Computed values

We ran r²SCAN+rVV10 on the reaction O-H* + MoCl5 → O-MoCl4* + HCl at a full inhibitor layer of bis(dimethylamino)dimethylsilane (bound by SiMe2(NMe2)2 + H* → SiC4H12N* + C2H7N; 2.1 per nm²), less one molecule per cell, on OH-terminated amorphous SiO2 (4.1 OH nm⁻²) (surface cell area 1.45 nm²) (remark: one patch of a glass that a learned potential made; the reference layer relaxed to a lower form; the slab has a lower form) and found that its Bader partial charge on the reacting O atom in the transition-state structure is -1.41 e, its Bader partial charge on the reacting H atom in the transition-state structure is 0.47 e, its Bader partial charge on the reacting Mo atom in the transition-state structure is 2.09 e and its Bader partial charge on the reacting Cl atom in the transition-state structure is -0.46 e.